First-principles data

- La2CoPtO6 (P21/c), neutral O vacancy (site 2 of 3), 40-atom cell, from the pure elements: r2SCAN+rVV10 (remark: doubtful: it includes the strain energy of another functional's geometry) defect formation enthalpy ΔHf 3.24 eV
- Ga2In2Se3Te (No. 6), two-dimensional crystal, layer count 3: rVV10 cleavage energy Ecl 0.28 J/m2
- La8Sb2SeS5 (No. 69): vdW-DF2 electronic density of states near the Fermi level (within about 0.4 eV) 0.599 states/eV per atom
- In4SnMnS8 (No. 160), neutral native sulfur interstitial, calculated in a cell of 28 atoms: GGA-PBEsol (remark: not the ground state) max. displacement of host atoms 1.591 Å
- Ta2ZnN4 (No. 141): r²SCAN calculated widest band gap in the vicinity of the Fermi level 0.561 eV, calculated E_gap (HOMO-LUMO) 0.561 eV
- Al2Cs2As2O9 (No. 2), germanium-on-arsenic substitution, substitution level 1/4: GGA-PBEsol calculated widest band gap in the vicinity of the Fermi level 3.851 eV, calculated E_gap (HOMO-LUMO) 0.078 eV
- Zn2Ag2Ca3P4 (No. 164), sodium-on-calcium substitution (next to 3 Ag, 6 P and 3 Zn), substitution level 1/9: BEEF-vdW substitutional energy 1.39 eV
- 1T-zirconium ditelluride, hafnium-on-zirconium substitution, substitution level 1/9: LDA electronic density of states near the Fermi level (within about 0.4 eV) 0.333 states/eV per atom